compound	symmetry	theory	result
AgNi2Cu3	P6/mmm	DFT-PBEsol	elastic stiffness constant C33 293.0 GPa; elastic stiffness constant C44 53.52 GPa; Poisson's ratio (Hill) 0.311; polycrystalline longitudinal sound velocity 5.189 km s⁻¹; transverse elastic wave velocity in the polycrystal 2.717 km s⁻¹; elastic Debye temperature θ_D 387.8 K
ScTiCu4In2	P4/mmm	DFT-PBEsol	elastic stiffness constant C33 164.9 GPa; elastic stiffness constant C44 88.41 GPa; Poisson's ratio (Hill) 0.302; polycrystalline longitudinal sound velocity 5.014 km s⁻¹; transverse elastic wave velocity in the polycrystal 2.671 km s⁻¹; elastic Debye temperature θ_D 358.9 K
SrLa2SnO6	R3	DFT-PBEsol	elastic stiffness constant C33 103.8 GPa; elastic stiffness constant C44 46.55 GPa; Poisson's ratio (Hill) 0.315; polycrystalline longitudinal sound velocity 5.134 km s⁻¹; transverse elastic wave velocity in the polycrystal 2.668 km s⁻¹; elastic Debye temperature θ_D 356.2 K
Zn2Ni3In	R-3m	DFT-PBEsol	elastic stiffness constant C33 139.2 GPa; elastic stiffness constant C44 40.12 GPa; unscreened plasma energy averaged over polarisation directions 4.029 eV; ω_p (basal plane) 3.491 eV; Drude ħω_p (c-axis component) 4.932 eV; bulk resistivity × MFP, directional mean 11.05 10⁻¹⁶ Ω m²
Y3AuAg2	P-3m1	DFT-PBEsol	elastic stiffness constant C33 132.9 GPa; elastic stiffness constant C44 29.65 GPa; unscreened plasma energy averaged over polarisation directions 4.595 eV; ω_p (basal plane) 4.638 eV; Drude ħω_p (c-axis component) 4.507 eV; bulk resistivity × MFP, directional mean 13.40 10⁻¹⁶ Ω m²
MgY2Rh	P4/mmm	DFT-HSE06	elastic stiffness constant C33 59.58 GPa; elastic stiffness constant C44 31.36 GPa; Poisson's ratio (Hill) 0.319; polycrystalline longitudinal sound velocity 4.209 km s⁻¹; transverse elastic wave velocity in the polycrystal 2.170 km s⁻¹; elastic Debye temperature θ_D 251.6 K
SnGeSb2Se5	R3m	r2SCAN+rVV10	elastic stiffness constant C33 33.71 GPa; elastic stiffness constant C44 13.90 GPa; Poisson's ratio (Hill) 0.303
Y2SbO2	I4/mmm	DFT (LDA)	elastic stiffness constant C33 136.5 GPa; elastic stiffness constant C44 27.49 GPa; Poisson's ratio (Hill) 0.291; polycrystalline longitudinal sound velocity 4.912 km s⁻¹; transverse elastic wave velocity in the polycrystal 2.667 km s⁻¹; elastic Debye temperature θ_D 335.1 K
LaIr2Ga2	I4/mmm	DFT-PBEsol	elastic stiffness constant C33 195.2 GPa; elastic stiffness constant C44 56.86 GPa; unscreened plasma energy averaged over polarisation directions 4.700 eV; ω_p (basal plane) 3.649 eV; Drude ħω_p (c-axis component) 6.297 eV; bulk resistivity × MFP, directional mean 13.80 10⁻¹⁶ Ω m²
Ge5SSe2Te2	R3m	DFT-PBEsol	elastic stiffness constant C33 55.36 GPa; elastic stiffness constant C44 32.48 GPa; Poisson's ratio (Hill) 0.253; polycrystalline longitudinal sound velocity 3.800 km s⁻¹; transverse elastic wave velocity in the polycrystal 2.186 km s⁻¹; elastic Debye temperature θ_D 254.2 K
Sc3HfAl2C2	P3m1	DFT-PBEsol	elastic stiffness constant C33 200.9 GPa; elastic stiffness constant C44 57.24 GPa; Poisson's ratio (Hill) 0.233; polycrystalline longitudinal sound velocity 6.320 km s⁻¹; transverse elastic wave velocity in the polycrystal 3.730 km s⁻¹; elastic Debye temperature θ_D 479.2 K
WRh	P4/nmm	DFT-HSE06	elastic stiffness constant C33 339.8 GPa; elastic stiffness constant C44 136.3 GPa; Poisson's ratio (Hill) 0.355; polycrystalline longitudinal sound velocity 5.202 km s⁻¹; transverse elastic wave velocity in the polycrystal 2.466 km s⁻¹; elastic Debye temperature θ_D 337.2 K